Simulation summary

crystal  space group  method  result
ErSmLi₂Se₄  P2/m  DFT (r2SCAN)  effective electron mass in the b direction 0.43 m0; electron effective mass me* at 4° from c 0.44 m0; conduction-band effective mass 4° off the bc-plane normal 0.58 m0
Ta₂BaRb₂O₇  I4/mmm  DFT (r2SCAN)  rate of change of the band gap with pressure 10.4 meV/GPa; computed volumetric deformation potential of the energy gap -0.90 eV; computed dE_g^dir/d ln V -0.59 eV; bulk modulus 87.2 GPa
Y₃SbSe₂  P3̄m1  r2SCAN+rVV10  Re(ε) at 633 nm 2.1; absorptive part ε2 of the complex permittivity for 633 nm light 5.0
BiAg₅Mg₆  Immm  DFT (r2SCAN)  spectral width of the hyperbolic regime 0.00 eV; mean ε2 over 800–2500 nm (interband only, no Drude term) 58